First-principles data

Formula  Space group  Case  Functional  Remark  Vacuum work function [eV]
La₂PtPd  -  (11-20)-oriented film, about 8 Å thick ({110} on the underlying cubic axes)  SOGGA  -  3.28
(101) ordered Hf₀.₈Zr₀.₂Co surface  P4/mmm  9.2 Å film  r2SCAN  -  3.94
(010) Mg₄La₂PtCu surface  Amm2  4.3 Å film  r2SCAN  -  2.78
(100) Ti₅MoCu₂ surface  I4/mmm  6.7 Å film  r2SCAN  -  4.24
(010) Zr₄Ta₂C₅ surface  C2/m  9.7 Å film  r2SCAN+D3(BJ)-ATM  -  3.17
(100) Nb₄CrN₅ surface  I4/m  13.7 Å film  HSE06  doubtful  3.11
(100) TiCu₂ surface  Cmcm  3.9 Å film  WC  -  4.62
HfRhNiSn  F-43m  (110) surface, 6.7 Å film  r2SCAN+rVV10  -  4.17
HfVS2Te2  -  sheet  PBEsol  -  5.03
Co₃Pt₂Al  -  (110)-oriented film, about 8 Å thick ({110} on the underlying tetragonal axes)  HSE06  doubtful  4.59
VHfTaC3  I4mm  (100) surface, 9.4 Å film  r2SCAN+rVV10  -  3.89
OsTlOCl₄  -  P_O center in a sheet, 1 in 4  HSE12s+SOC  -  7.00
CaFeNiAs2  -  (100) film, about 8 Å thick, with P for the outermost As  PBEsol  -  4.30
CoPt3Ni2  Cmmm  (010) surface, 5.7 Å film  GAM  -  4.97
(11-20) YHf₂N₃ surface  P-3m1  6.5 Å film  r2SCAN  -  3.08
LaIr₄Ge₆  -  (001)-oriented film, about 9 Å thick (on the ordered crystal's own axes), with Sn for the outermost Ge  r2SCAN  -  4.63